Within r2SCAN+rVV10, monoclinic (C6H8N4)I2 (space group C2/m) is found to have a C phonon band center of 884 cm^-1, a H phonon band center of 1639 cm^-1, a N phonon band center of 795 cm^-1 and an I phonon band center of 60 cm^-1.
Within DFT-r2SCAN, La2O2(O2) (space group Immm) is found to have a La phonon band center of 144 cm^-1 and an O phonon band center of 348 cm^-1.
orthorhombic BaMnF4 (space group Cmc21) was studied in r2SCAN+U, where its Ba phonon band center equals 97 cm^-1, its Mn phonon band center equals 210 cm^-1 and its F phonon band center equals 237 cm^-1.
Within DFT-r2SCAN, monoclinic KGa(SO4)2 (space group C2/m) is found to have a K phonon band center of 111 cm^-1, a Ga phonon band center of 227 cm^-1, a S phonon band center of 697 cm^-1 and an O phonon band center of 524 cm^-1.
Within DFT-r2SCAN, NaCl-type ScS is found to have a Sc phonon band center of 172 cm^-1 and a S phonon band center of 273 cm^-1.
Within DFT-r2SCAN, cubic Zr3Pd3Sb4 (space group I-43d) is found to have a Zr phonon band center of 128 cm^-1, a Pd phonon band center of 146 cm^-1 and a Sb phonon band center of 131 cm^-1.
triclinic Tl2Ni(H2P2O7)2·2H2O (space group P-1) was studied in r2SCAN+U+rVV10, where its Tl phonon band center equals 43 cm^-1, its Ni phonon band center equals 220 cm^-1, its H phonon band center equals 1617 cm^-1, its P phonon band center equals 630 cm^-1 and its O phonon band center equals 499 cm^-1.
Within r2SCAN+U, Fe2TiO5 (space group Cmcm) is found to have a Fe phonon band center of 250 cm^-1, a Ti phonon band center of 315 cm^-1 and an O phonon band center of 431 cm^-1.
monoclinic ZnC4N2S4O8F12 (space group P21/c) was studied in r2SCAN+rVV10, where its Zn phonon band center equals 166 cm^-1, its C phonon band center equals 969 cm^-1, its N phonon band center equals 616 cm^-1, its S phonon band center equals 651 cm^-1, its O phonon band center equals 505 cm^-1 and its F phonon band center equals 386 cm^-1.
orthorhombic BaAlSi4O3N5 (space group Cmc21) was studied in DFT-r2SCAN, where its Ba phonon band center equals 80 cm^-1, its Al phonon band center equals 477 cm^-1, its Si phonon band center equals 552 cm^-1, its O phonon band center equals 498 cm^-1 and its N phonon band center equals 651 cm^-1.
Within DFT-r2SCAN, Zr3SnO8 (space group P-43m) is found to have a Zr phonon band center of 214 cm^-1, a Sn phonon band center of 197 cm^-1 and an O phonon band center of 452 cm^-1.
Within r2SCAN+U, cubic perovskite KUO3 is found to have a K phonon band center of 120 cm^-1, a U phonon band center of 161 cm^-1 and an O phonon band center of 314 cm^-1.